AgW₃ (Cmmm); r²SCAN; enthalpy of formation: 0.36 eV per atom
MoRh (Cmmm); HSE06; calculated energy gap: 0.00 eV [lab value: MoRh (phase not stated): band gap = 0 eV (a metal, no gap)]